[B2GP-PLYP-D3(BJ)//ωB97X-D3(BJ)] gas-phase dissociative ionization e⁻ + TaCl3(OtBu) → TaCl3⁺ + OtBu + 2 e⁻ (remark: not checked against measurements): Eth (thermochemical, 0 K) = 12.39 eV
[DD-PBE0] amorphous Ga-Zn-O (Ga:Zn = 1:2) containing one interstitial O2 molecule, at a site beside a void where it rests at charge 0 as a triplet O2 molecule, with O bonded to no metal, and O bonded to Zn at 2.48 Å (remark: a learned potential made the glass; not checked against measurements, and a related check on crystals missed; one site in one model; includes a lasting rearrangement of the glass): (0/2-) charge transition level below the CBM = 1.22 eV, (0/-) charge transition level below the CBM = 1.23 eV, (-/2-) charge transition level below the CBM = 1.20 eV
[harmonic transition-state theory on r²SCAN+rVV10//rev-vdW-DF2] adsorbed Si2H6 + adsorbed F → adsorbed SiH3SiH2 + adsorbed HF on Ru/Si-terminated CsCl-type RuSi(110) (remark: the same calculation in rev-vdW-DF2 missed its lab check on barriers; a bond is so stretched that an adsorbate may be little more than its pieces): log10 of the reverse rate constant in s⁻¹ at 300 °C, per site at unit coverages = 8.5
[DFT-LDA] monoclinic P21/c phase of Hf0.5Zr0.5O2 with 1.56% uncompensated vacancies on the O sublattice, clamped to the polar phase's (111) plane at -2% biaxial strain, in its own lowest orientation, one quasi-random Hf16Zr16O63 cell (remark: not checked against measurements; the monoclinic phase is strongly distorted): minimum pseudocubic lattice parameter = 4.995 angstrom, pseudocubic lattice parameter bpc, with apc ≤ bpc ≤ cpc = 5.114 angstrom, length of the longest pseudocubic cell edge = 5.285 angstrom
[HSE06 hybrid DFT] interstitial H near the a-HfO2/a-InGaZn4O7 interface, 3.4 Å into the amorphous InGaZn4O7 from interface 1, bonded to 1 O at charge +1, bonded to 2 Zn at charge -1 (remark: one site in one model; one charge is only metastable; a charge may be bound only by the small cell; this method missed its lab check): trap energy ET − EV for the +1/0 transition, with respect to the a-InGaZn4O7 valence band = 5.43 eV, trap depth below the conduction band of amorphous InGaZn4O7, +1/0 transition = -2.96 eV, trap energy ET − EV for the +1/0 transition, with respect to the a-HfO2 valence band = 5.13 eV, trap depth below the conduction band of amorphous HfO2, +1/0 transition = 0.43 eV
[LC-ωPBE + transition-state theory with a kT/h prefactor] a Ga dangling bond (backed by three N) near the interface of SiO2 on the polar faces of GaN, 0.7 Å into the GaN from interface 1, the Ga face, (0001), of GaN against SiO2, total charge 0, reaction: among the atoms of Ga• + HF, a step that breaks N-Ga, Ga-F and O-H and forms Ga-H, Ga-F and Ga-O (remark: one path at one site in one model; a more direct path may be much lower; more than one step, with one saddle converged; not checked against measurements): order of magnitude, log10(k/s⁻¹), of the forward rate with zero-point vibrational energy correction at 125 °C = -9.3, order of magnitude, log10(k/s⁻¹), of the forward rate with zero-point vibrational energy correction at 400 °C = 0.0, zero-point-corrected log10 of the reverse reaction rate in s⁻¹ at 125 °C = 5.7, zero-point-corrected log10 of the reverse reaction rate in s⁻¹ at 400 °C = 8.9
[B2GP-PLYP-D3(BJ)//ωB97X-D3(BJ)] reaction WFCl5(g) + e⁻ → WCl5⁺(g) + F(g) + 2e⁻ (remark: not checked against measurements): Eth (thermochemical, 0 K) = 12.27 eV
[rev-vdW-DF2] Al-terminated Al3Ta(110) with one Ta atom 1.3 Å below the surface replaced by Ge, Ge relaxes off the site (remark: this method missed its lab check on pure metals): substitutional formation energy E_form (Ge supplied by solid germanium, Ta removed to solid tantalum) = 1.77 eV, energy of the impurity at this site relative to the same kind of site 4.0 Å deep (negative means more stable here) = -0.42 eV